Relaxed structures from a DFT study of interstitial H at the prismatic ⟨a⟩ edge dislocation in Zr (P63/mmc)

They can include metastable forms and reference structures, such as a clean host or a free molecule. Learned potentials proposed many of the starting structures, and made any amorphous part.

The defect in the perfect supercell (HZr256), relaxed in PBEsol with the first 40 atoms held:
257
Lattice="25.4644 0 0 12.7322 22.0528 0 0 0 10.2462" pbc="T T T"
Zr 14.324 4.594 0
Zr 14.324 10.108 0
Zr 9.549 12.864 0
Zr 19.098 12.864 0
Zr 23.873 15.621 0
Zr 27.056 15.621 0
Zr 30.239 15.621 0
Zr 25.464 18.377 0
Zr 28.648 18.377 0
Zr 27.056 21.134 0
Zr 14.324 0.919 2.562
Zr 14.324 6.432 2.562
Zr 12.732 9.189 2.562
Zr 15.915 9.189 2.562
Zr 11.141 11.945 2.562
Zr 14.324 11.945 2.562
Zr 17.507 11.945 2.562
Zr 22.281 14.702 2.562
Zr 31.831 14.702 2.562
Zr 27.056 17.459 2.562
Zr 14.324 4.594 5.123
Zr 14.324 10.108 5.123
Zr 9.549 12.864 5.123
Zr 19.098 12.864 5.123
Zr 23.873 15.621 5.123
Zr 27.056 15.621 5.123
Zr 30.239 15.621 5.123
Zr 25.464 18.377 5.123
Zr 28.648 18.377 5.123
Zr 27.056 21.134 5.123
Zr 14.324 0.919 7.685
Zr 14.324 6.432 7.685
Zr 12.732 9.189 7.685
Zr 15.915 9.189 7.685
Zr 11.141 11.945 7.685
Zr 14.324 11.945 7.685
Zr 17.507 11.945 7.685
Zr 22.281 14.702 7.685
Zr 31.831 14.702 7.685
Zr 27.056 17.459 7.685
Zr 12.734 1.838 0
Zr 15.916 1.838 0
Zr 4.786 4.601 -0.001
Zr 7.961 4.594 0.003
Zr 11.142 4.595 0.001
Zr 17.506 4.595 0.001
Zr 20.687 4.594 0.003
Zr 6.367 7.354 0.003
Zr 9.55 7.351 0.001
Zr 12.733 7.352 0.001
Zr 15.916 7.352 0.001
Zr 19.099 7.352 0.001
Zr 22.282 7.355 0.003
Zr 7.958 10.108 0.001
Zr 11.142 10.108 0.001
Zr 17.507 10.108 0.001
Zr 20.69 10.109 0.002
Zr 12.733 12.864 0.001
Zr 15.916 12.865 0.001
Zr 22.281 12.866 0
Zr 25.465 12.865 -0.001
Zr 28.648 12.865 -0.001
Zr 31.832 12.866 0
Zr 11.141 15.62 0.001
Zr 14.325 15.621 0.001
Zr 17.508 15.621 0.002
Zr 20.691 15.62 0
Zr 33.423 15.621 0
Zr 12.73 18.376 0.003
Zr 15.919 18.376 0.003
Zr 22.282 18.378 -0.001
Zr 31.831 18.378 -0.001
Zr 23.873 21.134 0
Zr 30.24 21.134 -0.001
H 1.592 2.757 1.278
Zr 1.59 0.886 2.563
Zr 4.784 0.912 2.563
Zr 7.96 0.92 2.558
Zr 11.141 0.919 2.561
Zr 17.506 0.919 2.561
Zr 20.686 0.92 2.559
Zr 23.861 0.912 2.563
Zr 3.209 3.691 2.565
Zr 6.361 3.679 2.569
Zr 9.548 3.675 2.563
Zr 12.732 3.675 2.562
Zr 15.914 3.675 2.562
Zr 19.097 3.674 2.564
Zr 22.284 3.679 2.569
Zr 25.435 3.692 2.563
Zr 4.774 6.426 2.569
Zr 7.957 6.432 2.563
Zr 11.14 6.432 2.562
Zr 17.506 6.432 2.562
Zr 20.688 6.433 2.563
Zr 23.87 6.427 2.569
Zr 27.055 6.445 2.563
Zr 6.365 9.189 2.563
Zr 9.549 9.188 2.562
Zr 19.098 9.188 2.562
Zr 22.281 9.189 2.563
Zr 25.461 9.191 2.559
Zr 28.65 9.191 2.558
Zr 7.957 11.945 2.562
Zr 20.689 11.946 2.562
Zr 23.871 11.946 2.56
Zr 27.055 11.946 2.561
Zr 30.239 11.946 2.561
Zr 9.548 14.7 2.562
Zr 12.732 14.702 2.562
Zr 15.915 14.701 2.563
Zr 19.098 14.701 2.562
Zr 25.464 14.702 2.561
Zr 28.647 14.702 2.561
Zr 11.139 17.458 2.564
Zr 14.323 17.457 2.563
Zr 17.506 17.459 2.564
Zr 20.689 17.457 2.56
Zr 23.872 17.458 2.561
Zr 30.239 17.458 2.561
Zr 33.421 17.458 2.561
Zr 12.736 20.216 2.569
Zr 15.909 20.216 2.569
Zr 19.098 20.211 2.559
Zr 22.28 20.214 2.561
Zr 25.464 20.215 2.561
Zr 28.647 20.215 2.561
Zr 31.83 20.214 2.561
Zr 35.013 20.212 2.558
Zr 3.181 1.839 5.12
Zr 6.372 1.841 5.119
Zr 9.552 1.838 5.123
Zr 12.733 1.838 5.123
Zr 15.916 1.838 5.123
Zr 19.098 1.838 5.123
Zr 22.277 1.841 5.119
Zr 25.469 1.841 5.118
Zr 4.778 4.596 5.141
Zr 7.96 4.596 5.126
Zr 11.143 4.595 5.123
Zr 17.506 4.596 5.123
Zr 20.69 4.598 5.125
Zr 23.872 4.596 5.14
Zr 27.057 4.593 5.119
Zr 6.369 7.351 5.125
Zr 9.55 7.351 5.125
Zr 12.733 7.352 5.124
Zr 15.916 7.352 5.124
Zr 19.099 7.352 5.125
Zr 22.28 7.352 5.125
Zr 25.46 7.355 5.119
Zr 28.653 7.355 5.119
Zr 7.959 10.108 5.123
Zr 11.142 10.108 5.124
Zr 17.507 10.108 5.124
Zr 20.69 10.109 5.123
Zr 23.873 10.11 5.123
Zr 27.057 10.107 5.119
Zr 30.24 10.11 5.123
Zr 12.733 12.865 5.124
Zr 15.916 12.864 5.124
Zr 22.281 12.865 5.123
Zr 25.465 12.865 5.122
Zr 28.648 12.865 5.122
Zr 31.832 12.865 5.123
Zr 11.141 15.62 5.123
Zr 14.325 15.621 5.125
Zr 17.508 15.62 5.123
Zr 20.69 15.62 5.123
Zr 33.423 15.622 5.123
Zr 12.735 18.375 5.126
Zr 15.915 18.376 5.126
Zr 19.101 18.377 5.123
Zr 22.282 18.377 5.122
Zr 31.831 18.378 5.122
Zr 35.013 18.377 5.123
Zr 14.324 21.132 5.14
Zr 17.509 21.128 5.119
Zr 20.689 21.135 5.119
Zr 23.873 21.134 5.122
Zr 30.24 21.134 5.122
Zr 33.425 21.135 5.119
Zr 36.606 21.128 5.119
Zr 1.59 0.921 7.689
Zr 4.776 0.917 7.668
Zr 7.958 0.916 7.682
Zr 11.141 0.918 7.685
Zr 17.505 0.918 7.685
Zr 20.689 0.917 7.682
Zr 23.87 0.917 7.667
Zr 3.179 3.674 7.689
Zr 6.371 3.672 7.689
Zr 9.55 3.676 7.685
Zr 12.732 3.675 7.685
Zr 15.915 3.675 7.685
Zr 19.096 3.676 7.685
Zr 22.275 3.673 7.689
Zr 25.467 3.673 7.689
Zr 4.774 6.438 7.689
Zr 7.955 6.431 7.689
Zr 11.14 6.432 7.686
Zr 17.506 6.432 7.686
Zr 20.691 6.431 7.689
Zr 23.872 6.438 7.688
Zr 27.055 6.435 7.668
Zr 6.367 9.189 7.685
Zr 9.549 9.188 7.686
Zr 19.098 9.189 7.686
Zr 22.279 9.19 7.685
Zr 25.465 9.191 7.682
Zr 28.645 9.191 7.682
Zr 7.957 11.944 7.685
Zr 20.689 11.945 7.685
Zr 23.872 11.946 7.685
Zr 27.055 11.946 7.683
Zr 30.239 11.947 7.685
Zr 9.549 14.701 7.685
Zr 12.732 14.701 7.686
Zr 15.915 14.701 7.686
Zr 19.098 14.701 7.685
Zr 25.464 14.702 7.684
Zr 28.647 14.702 7.684
Zr 11.14 17.456 7.685
Zr 14.323 17.46 7.689
Zr 17.506 17.456 7.685
Zr 20.69 17.457 7.685
Zr 23.872 17.458 7.684
Zr 30.238 17.458 7.684
Zr 33.421 17.457 7.685
Zr 12.727 20.21 7.689
Zr 15.92 20.212 7.688
Zr 19.1 20.214 7.683
Zr 22.281 20.214 7.683
Zr 25.464 20.215 7.684
Zr 28.647 20.214 7.684
Zr 31.83 20.215 7.683
Zr 35.011 20.215 7.682
Zr 3.212 1.822 10.244
Zr 6.364 1.835 10.239
Zr 9.55 1.839 10.244
Zr 19.099 1.839 10.244
Zr 22.286 1.835 10.238
Zr 25.437 1.822 10.244
Zr 23.863 4.602 10.244
Zr 27.057 4.628 10.244
Zr 25.47 7.351 10.239
Zr 28.644 7.351 10.239
Zr 23.873 10.108 10.244
Zr 27.057 10.11 10.245
Zr 30.241 10.108 10.244
Zr 19.099 18.377 10.245
Zr 35.015 18.378 10.244
Zr 14.325 21.122 10.245
Zr 17.509 21.14 10.239
Zr 20.692 21.134 10.245
Zr 33.422 21.134 10.245
Zr 36.605 21.14 10.238
